With DFT (PBEsol), we obtain for the monoclinic YbFeGe (010) surface in C2/m (8.2 Å film) a work function Φ of 3.82 eV.
Calculations on the point defect Zr_Zn[0] in monoclinic ZrCu₉Zn₂ in C2/m (36-atom cell) with DFT (PBEsol) yield a DOS within ~0.4 eV of EF of 0.477 states/eV per atom.
With hybrid DFT (HSE06), we obtain for the monoclinic Hg₃Se₂Te (010) surface in Cc (20.0 Å film) an electron affinity of 4.95 eV.
Calculations on the point defect Sn_Sb in cubic Sr₄SbTe₃ in Pm3̄m (1 in 4) with DFT (PBEsol) yield a DOS within ~0.4 eV of EF of 0.469 states/eV per atom.
Calculations on cubic Mn₂CoZn in F4̄3m with TASK yield a DOS within ~0.2 eV of EF of 0.792 states/eV per atom, a ⟨vF⟩ of 3.170 10⁵ m/s, a spin polarization near the Fermi level of -59.47 % and a largest on-site spin moment of 3.689 Bohr magnetons.
Calculations on the point defect V_Ta[0] in trigonal TaNb₂SiC₄ in P3m1 (32-atom cell) with DFT-LDA yield a DOS within ~0.4 eV of EF of 0.399 states/eV per atom.
With DFT (PBEsol), we obtain for the point defect Hᵢ[0] in trigonal ScCu₈Sn₃ in P3m1 (36-atom cell) a DOS within ~0.4 eV of EF of 0.353 states/eV per atom.
With DFT (r2SCAN), we obtain for the point defect V_Mo[0] (next to 8 Mo and 4 Pt) in tetragonal Mo₆CoPt in P4/mmm (32-atom cell) a DOS within ~0.4 eV of EF of 0.983 states/eV per atom.
Calculations on tetragonal WCoPt₂ in I4/mmm with MACE-MPA-0 (machine-learned potential) (remark: without LO-TO splitting) yield a maximum zone-center phonon frequency (no LO-TO splitting) of 202 cm-1.
With DFT (r2SCAN), we obtain for the monoclinic CaIrB (100) surface in C2/m (7.0 Å film) a DOS within ~0.2 eV of EF of 0.615 states/eV per atom.
Calculations on PbSnS2 in P-1 with DFT (r2SCAN) yield a cell parameter a of 4.165 Å, a length of lattice vector b of 7.203 Å and a lattice constant c of 7.248 Å.
Calculations on Sc4BiSe3 in Pmmm with hybrid DFT (HSE06) yield a DOS within ~0.4 eV of EF of 0.469 states/eV per atom.